DFT results

the 180° domain wall on (100) in polar orthorhombic (Pca21) HfO2, with the tetragonal pattern kept and the polar layers in register, at -3% biaxial strain across the polar axis by r2SCAN+rVV10 → mean bond length of Hf (inside a domain) 2.117 Å, mean bond length of Hf (at the wall) 2.111 Å, mean bond length of Hf (at the moving wall's transition state) 2.118 Å